Computed values

1. B7N2P2As3 (space group Cm): GGA-PBEsol calculated minimum direct band gap 0.908 eV
2. Li3TaS3Te (space group No. 160): HSE06 hybrid DFT calculated energy gap 3.51 eV
3. manganese ruthenium indium nitride (Mn2RuInN) (space group No. 123): SevenNet-l3i5 (machine-learned potential) lowest zone-center optical phonon frequency (negative if imaginary) 103.0 cm-1
4. tantalum titanium tungsten carbide (Ta3TiW2C3) (space group No. 156): HSE06 hybrid DFT calculated energy gap 0.00 eV
5. scandium gallium nitride (Sc5Ga3N8) (space group No. 65): PET-OMat-S (machine-learned potential) arithmetic mean of the Voigt and Reuss shear moduli 124.6 GPa, aggregate Young's modulus Y (VRH) 306.8 GPa, relative energy E_rel (reference: P2/m ordering) 12.83 meV atom⁻¹, VRH Poisson's ratio 0.231, longitudinal wave velocity of the polycrystalline aggregate 8.322 km/s, transverse sound velocity vt of the polycrystalline aggregate 4.921 km/s
6. BaSr2AlO4F (space group No. 140), -2.4% biaxial strain in (110), no Poisson relaxation: r2SCAN meta-GGA directional harmonic mean hole mass ⟨1/mh*⟩⁻¹ 1.797 m₀, ΔE vs. the undeformed cell 14.16 meV atom⁻¹, average in-plane stress (σxx + σyy)/2 (tensile > 0) -6.754 GPa
7. Au3Ni5 (space group I-4m2): GGA-PBEsol bulk modulus 202 GPa
8. intermetallic Pd3In2 (space group No. 164): M06-SX electronic density of states near the Fermi level (within about 0.2 eV) 0.317 states/eV per atom
9. zirconium nickel platinum germanide (Zr4NiPt3Ge4) (space group No. 6), -1.5% uniaxial deformation along [010]: r2SCAN meta-GGA mean atomic volume 16.7 Å^3/atom
10. intermetallic Fe13Ni (space group No. 38), +1.5% biaxial strain in (100), no Poisson relaxation: r2SCAN meta-GGA (remark: doubtful: it relaxed to a cell whose proportions differ from the given one's by over 8%) calculated energy gap 0.00 eV
11. intermetallic Cu3NiAl6 (space group No. 38): HISS calculated energy gap 0.00 eV
12. MoNbCSi (space group No. 160), at 3 gigapascals: LAK electronic density of states near the Fermi level (within about 0.2 eV) 0.802 states/eV per atom, average electron speed at the Fermi level 3.758 10⁵ m/s
13. intermetallic Pt7Pd (space group No. 225), biaxial ε∥ = +0.75%, (001) plane: TM mean atomic volume 15.0 Å^3/atom
14. In4Al3Sb2As5 (space group R3m): r2SCAN meta-GGA density ρ 4.932 g cm⁻³, average nearest-neighbour interatomic distance 2.576 Å, lattice parameter a 4.282 Å, length of lattice vector c 73.69 Å, ⟨d⟩ from the Sb site to its 4 NNs 2.704 Å
15. V3MoC4 (space group I4/mmm): PET-MAD-S 1.6 (machine-learned potential) mean atomic volume 9.4 Å^3/atom
16. hafnium oxide (HfO2) (space group No. 61): vdW-DF3-opt1 directional harmonic mean hole mass ⟨1/mh*⟩⁻¹ 1.699 m₀
17. MgZnSn (space group P63/mmc): HSE06 hybrid DFT electronic density of states near the Fermi level (within about 0.2 eV) 0.371 states/eV per atom
18. intermetallic W3Mo4 (space group No. 42), -1.6% uniaxial deformation along [001]: r2SCAN meta-GGA maximum first-shell W–neighbour separation r_max 2.755 Å, average Poisson strain 0.504 %
19. iridium platinum nickel silicide (IrPtNi4Si6) (space group No. 25): optB86b-vdW electronic density of states near the Fermi level (within about 0.4 eV) 0.263 states/eV per atom
20. barium strontium chloride (BaSrCl4) (space group No. 123): GW (G₀W₀@HSE06) calculated minimum direct band gap 7.997 eV
21. Ba4CuAgAu2O8 (space group No. 139): r2SCAN meta-GGA mean atomic volume 17.6 Å^3/atom
22. α-NbO2 (space group I41/a), +2.4% shear strain between [001] and [110]: HSE06 hybrid DFT lowest zone-center optical phonon frequency (negative if imaginary) 75.50 cm-1
23. Cr2NiAu (space group P4/mmm): PBEsol+SOC electronic density of states near the Fermi level (within about 0.4 eV) 1.058 states/eV per atom, largest on-site spin moment 2.116 μ_B, maximum absolute site-resolved orbital moment m_orb 0.005 μ_B
24. yttrium gallium selenide (Y3GaSe2) (space group No. 71), at 1.5 gigapascals: r2SCAN meta-GGA electronic density of states near the Fermi level (within about 0.2 eV) 0.200 states/eV per atom
25. scandium indium sulfide (ScIn3S6) (space group No. 148): r2SCAN meta-GGA directional harmonic mean hole mass ⟨1/mh*⟩⁻¹ 0.957 m₀, relative energy E_rel (reference: R3 ordering) -8.873 meV atom⁻¹
26. Ba2ZnMg (space group Imm2): HSE12s+SOC electronic density of states near the Fermi level (within about 0.2 eV) 0.973 states/eV per atom, average electron speed at the Fermi level 3.382 10⁵ m/s
27. intermetallic WMnPd4 (space group No. 123): PET-OMat-S (machine-learned potential) (remark: not the ground state) lowest zone-center optical phonon frequency (negative if imaginary) 65.46 cm-1
28. lithium cobalt nitride (Li4CoN2) (space group No. 71): r2SCAN meta-GGA density ρ 2.170 g cm⁻³, average nearest-neighbour interatomic distance 1.922 Å, lattice parameter a 3.431 Å, b 5.132 Å
29. indium tin fluoride (In2SnF4) (space group No. 139): HSE06 hybrid DFT lowest photon energy hν with α ≥ 10 μm⁻¹ 2.826 eV, reflectance at 589 nm 20.53 %, 589 nm refractive index 2.657, extinction coefficient κ (λ = 589 nm) 0.000, 193 nm refractive index 1.413, extinction coefficient κ (λ = 193 nm) 0.820
30. Lu2Si2O7 (space group C2/m): r2SCAN+rVV10+SOC directional harmonic mean hole mass ⟨1/mh*⟩⁻¹ 3.129 m₀
31. yttrium scandium oxide (YScO4) (space group No. 8), biaxial ε∥ = -0.5%, (001) plane: DD-r2SCANH calculated energy gap 6.23 eV
32. Cd2FeHgTe4 (space group Pmm2), +2.25% uniaxial strain along [010], other dimensions held: HSE06 hybrid DFT magnetization M 0.00 μ_B/atom